Computed values

Calculations on non-crystalline SiAlBPOx (Si:Al:B:P = 35:31:20:14) with r2SCAN with HSE06's shift (remark: a learned potential made the glass) yield a calculated Tauc gap of 7.20 eV and a refractive index at 633 nm of 1.508. With r2SCAN with HSE06's shift, we obtain for non-crystalline hafnium silicon oxide (Hf₀.₅₈Si₀.₄₂O₂) (remark: a learned potential made the glass) a calculated Tauc gap of 5.88 eV and a refractive index at 633 nm of 1.826. With r2SCAN with HSE06's shift, we obtain for non-crystalline hafnium zirconium silicon oxide (Hf₀.₇₇Zr₀.₁₅Si₀.₀₈O₂) (remark: a learned potential made the glass) a calculated Tauc gap of 5.49 eV and a refractive index at 633 nm of 2.054. With r2SCAN with HSE06's shift, we obtain for non-crystalline ZrNbGeTeOx (Zr:Nb:Ge:Te = 69:21:5:5) (remark: a learned potential made the glass) a calculated Tauc gap of 4.41 eV and a refractive index at 633 nm of 2.199. Calculations on non-crystalline TaZnBaHfOx (Ta:Zn:Ba:Hf = 72:13:8:7) with r2SCAN with HSE06's shift (remark: a learned potential made the glass) yield a calculated Tauc gap of 4.63 eV and a refractive index at 633 nm of 2.072. With r2SCAN with HSE06's shift, we obtain for amorphous As34Ge19Te27Se20 (remark: a learned potential made the glass; this method failed a lab check: Tauc gap, between like materials) a calculated Tauc gap of 0.933 eV. With r2SCAN with HSE06's shift, we obtain for non-crystalline Ge–Sb–Se (31 at.% Ge, 24 at.% Sb and 45 at.% Se) (remark: a learned potential made the glass; this method failed a lab check: Tauc gap, between like materials) a calculated Tauc gap of 0.803 eV. With r2SCAN with HSE06's shift, we obtain for non-crystalline SiMgTiOx (Si:Mg:Ti = 61:32:7) (remark: a learned potential made the glass) a calculated Tauc gap of 4.95 eV and a refractive index at 633 nm of 1.589.